Calculated properties

Formula & System & Theory & Remark & Nuclear quadrupole coupling constant CQ of ⁴⁷Ti [MHz] \\
\hline
anatase titania & Mg–N defect pair (Mg_Ti–N_O), charge 0, spin 1/2, about Cs symmetry, nucleus: Ti with 5 O at 1.77 to 2.06 Å and 1 N at 2.02 Å, 2.02 Å from the atom with the most spin & DD-PBE0 on HSE06 geometries & the sign means little, as η is near 1 & 37.9 \\